DFT results

r2SCAN on r2SCAN+rVV10 geometries run on dimerized Si(100) (2×1) with a monolayer of H, one on each dimer atom, Cl atom (in Cl2OV; bonded to V; one of 2 alike) of the adsorbed product of the step Si-H* + VOCl3 → Si-VOCl2* + HCl, adsorbed at an areal density of 0.85/nm² (remark: the product may have lower forms) finished: Bader charge of Cl (ground state) = -0.52 e
r2SCAN on r2SCAN+rVV10 geometries run on hydroxylated α-Al2O3(0001), with 15.3 bridging OH per nm², Cl atom (in Cl2Zr; bonded to Zr; one of 2 alike) of the adsorbed product of the step O-H* + O-ZrCl3* → (O)2ZrCl2* + HCl (earlier: ZrCl4 binds at O-H and loses Cl as HCl), coverage 0.73 per nm² (remark: the product may have lower forms) finished: Bader charge of Cl (ground state) = -0.72 e, Bader charge of Cl (with the core hole, counting its charge) = 0.05 e, adsorbate's gain of Bader electrons with the core hole (which overstates the charge transfer) = 0.24, range of the initial-state Cl 2p3/2 shifts over the like atoms (highest less lowest) = 0.23 eV
r²SCAN run on orthorhombic titanium disilicide (Cmcm), diffusion of interstitial chlorine, kick-out of Si by Cl, highest saddle for diffusion within the (010) plane, Cl coordinated by 4 Si + 1 Ti, host Si relaxed off lattice sites finished: Bader charge of Cl = -1.15 e, Bader volume of Cl = 16.0 Å³
r2SCAN on r2SCAN+rVV10 geometries run on β-Si3N4(0001) (6.0 OH/nm², 6.0 NH/nm²), Cl atom (bonded to Si; one of 5 alike) of intact adsorbed Si2Cl6, adsorbed at an areal density of 0.67/nm² (remark: the surface is metastable, as it has a lower form; partly dissociated, with a bond stretched by over 18%; a bond of the surface opens) finished: Bader charge of Cl (ground state) = -0.73 e, Bader charge of Cl (with the core hole, counting its charge) = 0.02 e, adsorbate's gain of Bader electrons with the core hole (which overstates the charge transfer) = 0.08, range of the initial-state Cl 2p3/2 shifts over the like atoms (highest less lowest) = 0.52 eV
r2SCAN on r2SCAN+rVV10 geometries run on clean Pd(111), Cl atom (bonded to 3 Pd of the surface) of the adsorbed product of the step TiCl4 → TiCl3* + Cl*, adsorbed at an areal density of 0.95/nm² (remark: the product may have lower forms) finished: Bader charge of Cl (ground state) = -0.38 e, Bader charge of Cl (with the core hole, counting its charge) = 0.01 e, adsorbate's gain of Bader electrons with the core hole (which overstates the charge transfer) = 0.67
r2SCAN on r2SCAN+rVV10 geometries run on clean Pt(111), Cl atom (in Cl2Si; bonded to Si; one of 2 alike) of reacted SiH2Cl2 (split into Cl2Si (on Pt) and 2 × H (on Pt)), adsorbed at an areal density of 0.94/nm² (remark: other products may be lower) finished: Bader charge of Cl (ground state) = -0.71 e, Bader charge of Cl (with the core hole, counting its charge) = -0.04 e, adsorbate's gain of Bader electrons with the core hole (which overstates the charge transfer) = 0.66
r2SCAN on r2SCAN+rVV10 geometries run on aminated monoclinic HfO2(001) with 3.8 × 10¹⁴ cm⁻² bridging NH2 and 3.8 × 10¹⁴ cm⁻² bridging OH, Cl atom (bonded to Hf of the surface; accepting an H bond from N, accepting an H bond from O) of reacted HCl (split into Cl (on Hf) and H (on O)), adsorbed at an areal density of 0.95/nm² (remark: the surface is metastable, as it has a lower form; other products may be lower) finished: Bader charge of Cl (ground state) = -0.74 e, Bader charge of Cl (with the core hole, counting its charge) = 0.03 e, adsorbate's gain of Bader electrons with the core hole (which overstates the charge transfer) = 0.23
r2SCAN on r2SCAN+rVV10 geometries run on Ge(100)-(2×1), with one SH and one H on each dimer, and every SH on the same side of the row, Cl atom (in ClMoO2; bonded to Mo) of the adsorbed product of the step S-H* + MoO2Cl2 → S-MoO2Cl* + HCl, coverage 0.78 per nm² (remark: the product may have lower forms; less sure, as electrons probably drifted into a level that the hole pulls down) finished: Bader charge of Cl (with the core hole, counting its charge) = 0.06 e, adsorbate's gain of Bader electrons with the core hole (which overstates the charge transfer) = 0.37